[r2SCAN] Si(111), with one OH on each top Si atom, recoil ejection of Si(OH) from the surface, COM kick to Si(OH) along the outward normal, 3 Si-Si bonds to slab, group's Si at depth 2.15 Å from topmost atom, A_cell = 1.15 nm², T = 0 K (remark: Bader's method divides the host's own bonds unreliably): Bader effective charge of the struck silicon atom before momentum transfer = 0.83 e, mean partial charge from Bader analysis on the silicon attached to it before momentum transfer = -0.01 e